Calculated properties

Q: What does r2SCAN+D3(BJ) give for a neutral O interstitial in W4MoO12 in I4/mmm (34-atom cell)?
A: The DOS near E_F (about ±0.4 eV) is 0.306 states/eV per atom, the electron spin polarization in an energy window around E_F is -12.58 % and the highest spin magnetic moment among all atomic sites is 1.165 μ_B.

Q: What does DFT (PBEsol) give for neutral interstitial nitrogen (Nᵢ) in Fe₈MnPdPt₂ in Pm (24-atom simulation cell) (remark: not the ground state)?
A: The DOS near E_F (about ±0.4 eV) is 1.159 states/eV per atom, the electron spin polarization in an energy window around E_F is -18.34 %, the total spin magnetic moment of the cell is 46.1 μ_B and the highest spin magnetic moment among all atomic sites is 2.659 μ_B.